Calculated properties

With HSE06 ΔSCF on r2SCAN+rVV10 geometries, we obtain for a surface O atom (bonded to H and Si, and to Al of the adsorbate; donating an H bond to N; 0.1 Å below the adsorbate-free surface's top heavy atom) beside intact adsorbed AlEt3 on (0001)-oriented β-Si3N4 with surface concentrations of 6.0 × 10¹⁴ OH/cm² and 6.0 × 10¹⁴ NH/cm² (coverage = 0.67/nm2) (remark: its lab check passed, but had no case like this; the surface is metastable, as it has a lower form) an O 1s BE (vs. E_vac of the adsorbate-free surface, one-point calibration to experiment) of 538.34 eV.